Computed values

Formula  Space group  Method  Result
SrPtGe3  #107  PBEsol+SOC  superconducting pairing gap 0.029 meV; superconducting London penetration depth 52 nm; coherence length ξ 3900 nm; γ (with electron-phonon mass enhancement) 4.6 mJ/(K² mol of formula units); density of states at the Fermi level for both spins 0.28 per eV per atom; plasma frequency 4.5 eV
HfTaN  #129  DFT-r2SCAN  superconducting pairing gap 0.68 meV; spread in the pairing gap Δ 98 %; superconducting London penetration depth 50 nm; coherence length ξ 110 nm; γ (with electron-phonon mass enhancement) 5.1 mJ/(K² mol of formula units); density of states at the Fermi level for both spins 0.43 per eV per atom
ZrNi4P2  P42/mnm  DFT-r2SCAN  superconducting pairing gap 0.086 meV; superconducting London penetration depth 70 nm; coherence length ξ 420 nm; γ (with electron-phonon mass enhancement) 21 mJ/(K² mol of formula units); density of states at the Fermi level for both spins 0.88 per eV per atom; plasma frequency 3.4 eV
Mg6In2N  #225  DFT-r2SCAN  superconducting pairing gap 0.050 meV; superconducting London penetration depth 44 nm; coherence length ξ 2200 nm; γ (with electron-phonon mass enhancement) 11 mJ/(K² mol of formula units); density of states at the Fermi level for both spins 0.38 per eV per atom; plasma frequency 5.4 eV